Simulation summary

At the rev-vdW-DF2 level, Al(CH₃)₃* dissociation to Al(CH₃)₂* + CH₃* on Rh(111) with 1.3 acac/nm² preadsorbed (1.57 nm² cell, acac: acetylacetonate) (remark: this method missed its lab check on clean surfaces' barriers; the clean surface's cell may differ in width; the top lies below the separated reactants or products) shows a TS energy shift, covered minus clean surface, gas-referenced of 0.04 eV.

According to RPBE//rev-vdW-DF2, the splitting of surface-bound CH₃CH(CH₃)OH into surface-bound CH₃CH(CH₃)O and one hydrogen adatom on iridium (111) precovered with methylcyclopentadienyl at an areal density of 1.9 nm⁻² (cell cross-section 1.61 nm^2) (remark: it binds differently on the clean surface; the clean surface's cell may differ in width) has a TS energy shift, covered minus clean surface, gas-referenced of 0.30 eV.

According to RPBE//rev-vdW-DF2, the splitting of N₂H₄* into 2 NH₂* on the ruthenium (101̄5) facet bearing an acetylacetonate (acac) adlayer of 1.8 ligands per nm² (1.69 nm² cell, acac: acetylacetonate) (remark: the clean surface's cell may differ in width) has a TS energy shift, covered minus clean surface, gas-referenced of 0.05 eV.

At the RPBE//rev-vdW-DF2 level, the loss of one H atom from adsorbed HCOOH to the Mo(110) surface, leaving COOH* and H*, at a C₆H₆ precoverage of 1.7 per nm² (cell cross-section 1.75 nm^2) (remark: the barrier may be too high, as the path starts above the reactants' lowest state; the clean surface's cell may differ in width) shows a TS energy shift, covered minus clean surface, gas-referenced of 0.02 eV.